First-principles data

| Formula | Space group | System | Theory | Result |
|---|---|---|---|---|
| Sn3GeO8 | I-42m, No. 121 | under 10 GPa | SevenNet-l3i5 (machine-learned potential) | volume per atom 10.7 Å³ per atom |
| PdNi3Sn4 | Pm, No. 6 | +1% isotropic strain within the (100) plane | DFT (PBEsol) | near-Fermi-level density of states (DOS, window half-width ≈ 0.2 eV) 0.295 states/eV per atom; average in-plane stress (tensile positive) 0.784 GPa |